DFT results

compound & symmetry & method & longest distance from Nb to its first shell of neighbours [Å] \\
\hline
NbWO4 & Cmmm & PBE & 2.085 \\